Simulation summary

Crystal, Space group, Case, Functional, Formation energy with Fermi level in mid gap [eV]
Al2Ba2CaP4, "C2/m, monoclinic", "Ba_Ca, Δμ at the growth limit of lowest defect ΔHf", r2SCAN+rVV10 with HSE06 band edges, 1.08
C18H12Lu2O14, P-1, "N on O's site, site 2i at 0.03 0.54 0.62, in equilibrium with the phases into which the crystal would decompose", r2SCAN+rVV10 with HSE06 band edges, 3.19